First-principles data

With r²SCAN, we obtain for interstitial Na in wadsleyite (Mg2SiO4) [Imma] (remark: may include the filling of a band) a binding energy of one added Na atom of -5.23 eV and a voltage for one added Na atom of -5.23 V.
With r²SCAN, we obtain for Fe₄Pd [Fmmm, no. 69] a net magnetic moment of 2.30 μB per atom.